First-principles data

## amorphous SiO2 with 4.1 OH per nm², reaction C2H5O* → C2H4 + OH* at a full inhibitor layer of ethanol (bound by EtOH + OH* → C2H5O* + H2O; 3.4 per nm²), 1.45 nm² cell
transition-state theory on r2SCAN+rVV10 results
remark: this method missed its lab check on layers' densities and losses; one patch of a glass that a learned potential made; the slab has a lower form; with estimated vibrations
log10 of the prefactor of the forward reaction in s⁻¹ (250 °C): 12.7
log10 of the rate constant of the forward reaction in s⁻¹ (250 °C): -10.7

## amorphous Al2O3 with 7.2 OH per nm², reaction C3H7Cl2Si* + H* → C3H8 + Cl2Si* at a full inhibitor layer of trichloro(propyl)silane (bound by Si(nPr)Cl3 + H* → SiC3H7Cl2* + HCl; 2.7 per nm²), 1.11 nm² cell
transition-state theory on r2SCAN+rVV10 results
remark: this method missed its lab check on layers' densities and losses; a lower path may exist; one patch of a glass that a learned potential made; the saddle may be that of another motion; the slab has a lower form; with estimated vibrations
log10 of the prefactor of the forward reaction in s⁻¹ (250 °C): 12.4
log10 of the rate constant of the forward reaction in s⁻¹ (250 °C): -9.7